- TiCu3Al2 in P63/mmc: r²SCAN energy of formation -0.28 eV per atom
- SrCoCuZn in R3m: PET-OMat-S (machine-learned potential) energy of formation 0.00 eV per atom
- Ag3TiF7 in Cm: DFT-LDA (remark: doubtful: it includes the strain energy of another functional's geometry) energy of formation -2.14 eV per atom
- FeSc2Si2 in Immm: HSE energy of formation -0.51 eV per atom